Formula; Symmetry; Case; Theory; Remark; Highest Γ-point phonon frequency [cm⁻¹]
Mo4TaW3; Pmmm; (100) in-plane biaxial strain of +0.75%; HSE06; without LO-TO splitting; 266